First-principles data

compound & symmetry & method & result & experimental value \\
\hline
O$_4$PrV & #141 & r2SCAN meta-GGA & shear modulus 40.3 GPa; Young's modulus 109 GPa; Poisson ratio 0.35; density 4.77 g/cm³; hydrostatic bulk modulus 121 GPa; universal anisotropy index 5.5 & density = 4820 kg/m³ \\
GaIrO$_6$Sr$_2$ & #14 & HSE06 hybrid DFT & sizes of the largest moments within atomic spheres (Ir) 0.87 μB; sizes of the largest moments within atomic spheres (O) 0.18 μB & - \\